## TiFeAs [P4/nmm]
r²SCAN results
average net Bader charge per Ti atom: 1.31 e
average net Bader charge per Fe atom: 0.18 e
average net Bader charge per As atom: -1.50 e

## LaY2Cu3 [P4/mmm]
r²SCAN results
imaginary part of the interband dielectric function at 0.5 eV: 52
imaginary part of the interband dielectric function at 0.75 eV: 43
imaginary part of the interband dielectric function at 1 eV: 34
imaginary part of the interband dielectric function at 1.25 eV: 17
imaginary part of the interband dielectric function at 1.5 eV: 11
imaginary part of the interband dielectric function at 2 eV: 8.4

## Ba2ZrIrO6 [Fm-3m]
r²SCAN results
magnetization: 0.084 T
spin polarization at EF: -100 %

## C8H15N3S [P-1]
r²SCAN+rVV10 shifted to the HSE06 gap results
direct absorption edge (α = 1 μm⁻¹): 4.24 eV
calculated absorption onset relative to the band gap: 0.09 eV
direct absorption edge (α = 10 μm⁻¹): 4.34 eV
coefficient of direct absorption for 589 nm light: 0.00 per μm
η_max of an ideal 0.5 μm thick solar cell (direct transitions only): 0.0 %

## C2Br2F4 [P21/c]
r²SCAN+rVV10 results
energy above hull (E_hull): 144 meV/atom
cohesive energy per atom: 3.87 eV/atom
ρ: 3.14 g/cm3

## V3MoRu2 [Cmmm]
r²SCAN results
volume per atom: 14 Å³ per atom

## C20H39N5O7 [P1]
r²SCAN+rVV10 shifted to the HSE06 gap results
direct absorption edge (α = 1 μm⁻¹): 5.96 eV
calculated absorption onset relative to the band gap: 0.04 eV
direct absorption edge (α = 10 μm⁻¹): 6.16 eV
coefficient of direct absorption for 589 nm light: 0.00 per μm
η_max of an ideal 0.5 μm thick solar cell (direct transitions only): 0.0 %

## Mg2Pd6BAs [P-1]
r²SCAN results
σ_abs/V for a small spherical nanoparticle in water at λ = 400–700 nm: 19 μm²/μm³
σ_abs/V for a small spherical nanoparticle in water at λ = 700–1350 nm: 5.7 μm²/μm³

## BaAuGe [P-6m2]
r²SCAN results
real dielectric function ε1(633 nm): -3.4
ε2 at 633 nm: 13

## Li7NpO6 [R3]
r²SCAN+U results
m(Np): 1.84 μ_B

## EuAlF5 [Immm], 151Eu Mössbauer spectrum
r²SCAN results
isomer shift (IS) at the Eu site relative to EuF3: -15.5 mm/s
quadrupolar coupling constant at the Eu nucleus: 13.50 mm/s
Vzz(Eu): 10.7 ×10²¹ V/m²
Eu-site field-gradient asymmetry parameter: 0.77

## RbPdIrO6 [P312]
HSE06 results
calculated band gap Eg: 0.7 eV

## Al2VS4 [C2/m]
r²SCAN results
largest on-site spin moment (sphere-integrated): 2.31 μ_B

## Zr2CoPdCu2In2 [P-4m2]
r²SCAN results
volume per atom: 17 Å³ per atom

## CaMg2Pd2Sn2 [R-3m]
r²SCAN results
free-carrier plasma frequency: 4.65 eV
vF,rms: 6.20 ×10⁵ m/s
product of resistivity and mean free path: 15.3 ×10⁻¹⁶ Ω m²
plasma frequency along the direction where it is lowest: 2.58 eV
largest principal plasma frequency: 5.40 eV
ρλ product along the best axis: 11.6 ×10⁻¹⁶ Ω m²

## LaRh12B6 [R-3m]
r²SCAN results
B quadrupolar coupling constant CQ (absolute value): 0.542 MHz
highest pure quadrupole resonance frequency of boron: 0.298 MHz